PtSO4 (platinum(II) sulfate) (space group Ibam)
functional: r2SCAN+rVV10
electron mass within layers: 0.44 m_e
electron density of states mass: 1.6 m_e
effective density of conduction states at 300 K: 5.3e+19 per cm³
distance to the next conduction band: 1.75 eV
hole mass: 2.5 m_e
hole mass within layers: 2.1 m_e

C5H10CuO6 (space group P21)
functional: r2SCAN+rVV10
electron mass within layers: 4.6 m_e
electron density of states mass: 9.1 m_e
effective density of conduction states at 300 K: 6.8e+20 per cm³
distance to the next conduction band of its spin: 0.00 eV
distance to the conduction bottom of the other spin: 2.38 eV
hole mass: 4.7 m_e

HfSiTe4 (space group Cmc21)
functional: r2SCAN+rVV10
electron mass within layers: 0.41 m_e
electron density of states mass: 0.87 m_e
effective density of conduction states at 300 K: 2.1e+19 per cm³
distance to the next conduction band: 0.00 eV
hole mass: 0.55 m_e
hole mass within layers: 0.55 m_e

KNbH2Cl8 (space group P-1)
functional: r2SCAN+rVV10
electron mass within layers: 4.9 m_e
electron density of states mass: 8.5 m_e
effective density of conduction states at 300 K: 6.2e+20 per cm³
distance to the next conduction band: 0.01 eV
hole mass: 6.7 m_e
hole mass within layers: 6.9 m_e

Li4HI5 (space group Cm)
functional: r2SCAN+rVV10
electron mass within layers: 1.1 m_e
electron density of states mass: 1.6 m_e
effective density of conduction states at 300 K: 5.2e+19 per cm³
distance to the next conduction band: 1.19 eV
hole mass: 2.7 m_e
hole mass within layers: 1.9 m_e

BiCdCl (space group Cm)
functional: r2SCAN+rVV10
electron mass within layers: 0.18 m_e
electron density of states mass: 0.34 m_e
effective density of conduction states at 300 K: 5.1e+18 per cm³
distance to the next conduction band: 1.61 eV
hole mass: 0.63 m_e
hole mass within layers: 0.48 m_e

In3SiF7 (space group Cm)
functional: r2SCAN+rVV10
electron mass within layers: 0.65 m_e
electron density of states mass: 1.3 m_e
effective density of conduction states at 300 K: 3.9e+19 per cm³
distance to the next conduction band: 0.57 eV
hole mass: 1.1 m_e
hole mass within layers: 1.5 m_e

Ge2SiAs3 (space group C2/m)
functional: r2SCAN+rVV10
electron mass within layers: 0.32 m_e
electron density of states mass: 0.79 m_e
effective density of conduction states at 300 K: 1.8e+19 per cm³
distance to the next conduction band: 0.56 eV
hole mass: 0.42 m_e
hole mass within layers: 0.66 m_e

C7H7Ag2BrO8S (space group P-1)
functional: r2SCAN+rVV10
electron mass within layers: 2.8 m_e
electron density of states mass: 3.8 m_e
effective density of conduction states at 300 K: 1.9e+20 per cm³
distance to the next conduction band: 0.16 eV
hole mass: 9.8 m_e
hole mass within layers: 9.5 m_e

HfS3 (hafnium trisulphide) (space group P21/m)
functional: r2SCAN+rVV10
electron mass within layers: 0.45 m_e
electron density of states mass: 1.4 m_e
effective density of conduction states at 300 K: 4e+19 per cm³
distance to the next conduction band: 0.64 eV
hole mass: 0.86 m_e
hole mass within layers: 0.61 m_e

C2H7MnO8P (space group P21/c)
functional: r2SCAN+U+rVV10
electron mass within layers: 11 m_e
electron density of states mass: 8.8 m_e
effective density of conduction states at 300 K: 6.6e+20 per cm³
distance to the next conduction band of its spin: 0.01 eV
hole mass: 21 m_e
hole mass within layers: 14 m_e

C8H18Cd2Cl4N2O6 (space group P21/c)
functional: r2SCAN+rVV10
electron mass within layers: 1.1 m_e
electron density of states mass: 1.2 m_e
effective density of conduction states at 300 K: 3.2e+19 per cm³
distance to the next conduction band: 0.00 eV
hole mass: 1.8 m_e
hole mass within layers: 1.2 m_e

MnH2S2 (space group C2/m)
functional: r2SCAN+rVV10
electron mass within layers: 0.80 m_e
electron density of states mass: 5.0 m_e
effective density of conduction states at 300 K: 2.8e+20 per cm³
distance to the next conduction band of its spin: 0.07 eV
hole mass: 0.59 m_e
hole mass within layers: 0.40 m_e

TmI3 (thulium triiodide) (space group C2/m)
functional: r2SCAN+rVV10
electron mass within layers: 0.70 m_e
electron density of states mass: 0.99 m_e
effective density of conduction states at 300 K: 2.5e+19 per cm³
distance to the next conduction band: 0.25 eV
hole mass: 1.3 m_e
hole mass within layers: 2.0 m_e

ZnSb2F12 (zinc hexafluoroantimonate) (space group P-1)
functional: r2SCAN+rVV10
electron mass within layers: 0.65 m_e
electron density of states mass: 0.67 m_e
effective density of conduction states at 300 K: 1.4e+19 per cm³
distance to the next conduction band: 1.33 eV
hole mass: 11 m_e
hole mass within layers: 11 m_e

CuTaS3 (space group P21/m)
functional: r2SCAN+rVV10
electron mass within layers: 0.37 m_e
electron density of states mass: 1.3 m_e
effective density of conduction states at 300 K: 3.7e+19 per cm³
distance to the next conduction band: 0.20 eV
hole mass: 1.1 m_e
hole mass within layers: 0.86 m_e